Within PBEsol + Landauer transport, Ni at the Σ9 (114)[1-10] symmetric tilt grain boundary in fcc Rh (sitting substitutionally on Rh positions, solute excess counted as 0.82 solute atoms per nm²) (remark: the same calculation in r2SCAN missed its lab check on pure metals' clean boundaries; what a magnetic solute adds depends strongly on the functional; the functionals differ on the solute's moment; may not be converged; its magnetic state is unsure) is found to have a segregation-induced change in GB specific resistance of -0.001 fΩ m², a specific resistance of 0.418 fΩ m², a mean reflection coefficient for electrons of 49.6 % and an area-normalized Landauer conductance of 1.186 ×10¹⁵ S/m². Within LAK + Landauer transport, S impurity at the bcc W Σ5 (310)[001] symmetric tilt GB (solute in interstitial positions, 1.26 per nm² of boundary area) (remark: the same calculation in r2SCAN missed its lab check on pure metals' clean boundaries; may not be converged) is found to have a segregation-induced change in GB specific resistance of 0.13 fΩ m², a specific resistance of 1.42 fΩ m², a mean reflection coefficient for electrons of 52.0 % and an area-normalized Landauer conductance of 0.3672 ×10¹⁵ S/m². Within LAK + Landauer transport, the Ti-decorated Σ3(111)/[1-10] coherent twin GB in fcc-Al (sitting substitutionally on Al positions, solute excess counted as 1.21 solute atoms per nm²) (remark: the same calculation in r2SCAN missed its lab check on pure metals' clean boundaries; the solute hardly binds there; the solute's site lies off the boundary plane; may not be converged) is found to have a segregation-induced change in GB specific resistance of 0.152 fΩ m², a specific resistance of 0.287 fΩ m², a mean reflection coefficient for electrons of 28.2 % and an area-normalized Landauer conductance of 0.9839 ×10¹⁵ S/m². manganese incorporated on the aluminum sublattice at the Σ5 (210) symmetric tilt grain boundary about [001] in CsCl-type NiAl (areal solute density 2.73 atoms/nm²) was studied in LDA + Landauer transport (remark: the same calculation in r2SCAN missed its lab check on pure metals' clean boundaries; what a magnetic solute adds depends strongly on the functional; may not be converged), where its segregation-induced change in GB specific resistance equals 0.148 fΩ m², its specific resistance equals 0.921 fΩ m², its mean reflection coefficient for electrons equals 48.6 % and its area-normalized Landauer conductance equals 0.5271 ×10¹⁵ S/m². Al at the Σ7 (0001) twist grain boundary in hcp Ru (substituting for Ru, 2.26 solute atoms per nm²) was studied in r2SCAN + Landauer transport (remark: this method missed its lab check on pure metals' clean boundaries; may not be converged), where its segregation-induced change in GB specific resistance equals 0.17 fΩ m², its specific resistance equals 0.797 fΩ m², its mean reflection coefficient for electrons equals 57.3 % and its area-normalized Landauer conductance equals 0.7194 ×10¹⁵ S/m². Ru at the Σ3 (112)[1-10] symmetric tilt grain boundary in fcc Ir (substituting for Ir, 5.52 solute atoms per nm²) was studied in PBEsol + SOC + Landauer transport (remark: the same calculation in r2SCAN missed its lab check on pure metals' clean boundaries; the solute hardly binds there; the solute's site lies off the boundary plane; may not be converged), where its segregation-induced change in GB specific resistance equals 0.053 fΩ m², its specific resistance equals 0.655 fΩ m², its mean reflection coefficient for electrons equals 55.5 % and its area-normalized Landauer conductance equals 0.8474 ×10¹⁵ S/m². Within LAK + Landauer transport, Mo substituting for Al at the Σ3 (111)[1-10] symmetric tilt grain boundary in CsCl-type RuAl (6.49 solute atoms per nm²) (remark: the same calculation in r2SCAN missed its lab check on pure metals' clean boundaries; the solute hardly binds there; the solute's site lies off the boundary plane; may not be converged) is found to have a segregation-induced change in GB specific resistance of 1.4 fΩ m², a specific resistance of 2.93 fΩ m², a mean reflection coefficient for electrons of 80.3 % and an area-normalized Landauer conductance of 0.2738 ×10¹⁵ S/m². Within PBEsol + Landauer transport, carbon occupying interstitial sites at the (101) twin boundary of MnP-structured NiSi (areal solute density 0.99 atoms/nm²) (remark: the same calculation in r2SCAN missed its lab check on pure metals' clean boundaries; a lower structure may exist; may not be converged) is found to have a segregation-induced change in GB specific resistance of 0.33 fΩ m², a specific resistance of 1.93 fΩ m², a mean reflection coefficient for electrons of 55.0 % and an area-normalized Landauer conductance of 0.2846 ×10¹⁵ S/m².